GaCrTeO6 (P42nm), temperature: 300 by Boltzmann equation in PBEsol => phonon ⟨Γ/ω⟩ at 300 K (PBEsol, BTE) 0.93 %, interband tunnelling share of κ_lat at 300 K (Boltzmann equation, PBEsol functional) 1.60 %
Al₂V₃O (P4₁32, no. 213), temperature: 300 by Boltzmann equation in PBEsol => phonon ⟨Γ/ω⟩ at 300 K (PBEsol, BTE) 2.00 %, interband tunnelling share of κ_lat at 300 K (Boltzmann equation, PBEsol functional) 13.00 %
In₃AgP₂Te₂ (P4̄m2, no. 115), temperature: 300 by Boltzmann equation in PBEsol => phonon ⟨Γ/ω⟩ at 300 K (PBEsol, BTE) 3.36 %, interband tunnelling share of κ_lat at 300 K (Boltzmann equation, PBEsol functional) 2.58 %
olivine-type MnCaSiO₄, temperature: 300 by Boltzmann equation in PBEsol => phonon ⟨Γ/ω⟩ at 300 K (PBEsol, BTE) 3.91 %, interband tunnelling share of κ_lat at 300 K (Boltzmann equation, PBEsol functional) 15.83 %
SnHgAs₂ (I4̄2d, no. 122), temperature: 300 by Boltzmann equation in PBEsol => phonon ⟨Γ/ω⟩ at 300 K (PBEsol, BTE) 2.01 %, interband tunnelling share of κ_lat at 300 K (Boltzmann equation, PBEsol functional) 5.56 %
Bi₂Ge₃O₉ (P6₃/m, no. 176), temperature: 300 by Boltzmann equation in PBEsol => phonon ⟨Γ/ω⟩ at 300 K (PBEsol, BTE) 11.65 %
MgVO3 (Cmcm), temperature: 300 by Boltzmann equation in PBEsol => phonon ⟨Γ/ω⟩ at 300 K (PBEsol, BTE) 1.91 %, interband tunnelling share of κ_lat at 300 K (Boltzmann equation, PBEsol functional) 3.16 %
ZnMnGa4S8 (P-4), temperature: 300 by Boltzmann equation in PBEsol => phonon ⟨Γ/ω⟩ at 300 K (PBEsol, BTE) 1.00 %, interband tunnelling share of κ_lat at 300 K (Boltzmann equation, PBEsol functional) 1.00 %
AuZr₃S (Cmcm, no. 63), temperature: 300 by Boltzmann equation in PBEsol => phonon ⟨Γ/ω⟩ at 300 K (PBEsol, BTE) 1.10 %, interband tunnelling share of κ_lat at 300 K (Boltzmann equation, PBEsol functional) 3.35 %
Ca4Bi2O (I4/mmm), temperature: 300, grain: 20 by Boltzmann equation in PBEsol => phonon ⟨Γ/ω⟩ at 300 K (PBEsol, BTE) 53.56 %
imiterite (HgAg₂S₂) (P2₁/c, no. 14), temperature: 300 by Boltzmann equation in PBEsol => phonon ⟨Γ/ω⟩ at 300 K (PBEsol, BTE) 11.77 %